Computed values

Calculations on hexagonal ScNiGe (P-62m) with HISS yield a N(E) within ~0.2 eV of EF of 0.426 states/eV per atom.
With DFT-HSE06, we obtain for cubic Ti4O (Pm-3m) a N(E) within ~0.2 eV of EF of 0.479 states/eV per atom.